First-principles data

IrAl (space group P3m1) / PET-OMat-S (machine-learned potential) / volume 14.7 Å³/atom
chalcopyrite MgSiAs2 (space group I-42d) / SevenNet-l3i5+D3(BJ) (machine-learned potential) / lowest optical phonon at the zone centre (negative if imaginary) 66.37 cm⁻¹